Computed values

| Formula | Case | Functional | Remark | Mean polar displacement of Sn along a [Å] | Mean polar displacement of Sn along b [Å] | Mean polar displacement of Sn along c [Å] | Ionic polarization from formal charges [μC/cm²] |
|---|---|---|---|---|---|---|---|
| Ruddlesden-Popper Ca5Sn4O13 | stress-free, space group Cmc21, the ideal Ruddlesden-Popper cell's axes a ≤ b | r²SCAN+rVV10 | not checked against measurements | 0.012 | 0.012 | 0.000 | 6.4 |